First-principles data

Crystal  Symmetry  Case  Functional  Remark  Result
ScMo3Mn2Ru6Ga4  R-3m, no. 166  double counting: fixed, bands: pbesol, kelvin: 600  PBEsol+DMFT at 600 K with a fixed double counting, paramagnetic  -  paramagnetic DMFT band gap 0.0 eV; DMFT quasiparticle mass enhancement m*/m_b 2.10; DMFT-calculated electronic heat capacity coefficient per f.u. 56.8 mJ/(mol K²); maximum persistent local moment μ_loc (one Cartesian component, paramagnetic DMFT) 1.35 μ_B; largest instantaneous local magnetic moment along one axis from DMFT 2.38 μ_B
CuSc2O4  P21/c, no. 14  -  r2SCAN  the magnetic order is undecided  net magnetization 0.14 Bohr magnetons per atom
Cu2FeGaRh2O7  R3m, no. 160  -  r2SCAN+U  -  G-modulus 52 GPa; tensile modulus 144 GPa
Re3Co (110)  Pm-3n, no. 223  treated as non-magnetic  PBEsol  -  E_surf 3.39 J/m2
Mg5Fe2O8  P-3m1  -  r2SCAN  -  B_0 100 GPa
Mg6Co5Zn  Imma, no. 74  -  PBEsol  -  cell volume per atom 15.0 Å3/atom
CaZn2O3  P3m1, no. 156  -  r2SCAN  -  ΔE_f -2.12 eV atom⁻¹
CuCoO(AsO4)  P-1, no. 2  -  r2SCAN+U+rVV10  -  calculated band gap E_g 0.97 eV
CaCdVO3Te  P21/m  -  r2SCAN  -  cell volume per atom 20.3 Å3/atom
NaSrBe2Ni6ScAl13O36  Pm, no. 6  -  r2SCAN  the magnetic order is undecided  net magnetization 0.05 Bohr magnetons per atom
Be2Al6O11  P21  -  HSE06  -  calculated band gap E_g 7.07 eV
Ag2IrWO6  P-1, no. 2  -  r2SCAN  the magnetic order is undecided  net magnetization 0.02 Bohr magnetons per atom
ZnTiN2 (zinc titanium nitride)  R-3m, no. 166  -  r2SCAN  -  B_0 232 GPa
Li4Y3BiF16  P-4  -  G0W0 with spin-orbit coupling  -  calculated band gap E_g 8.35 eV
TaIrSe4  Pmn21, no. 31  -  r2SCAN+rVV10  -  density ρ 8.70 g/cm3; energy of cohesion 5.21 eV atom⁻¹
CaCuZnMnSe4  P3m1, no. 156  -  r2SCAN  -  ΔE_f -1.04 eV atom⁻¹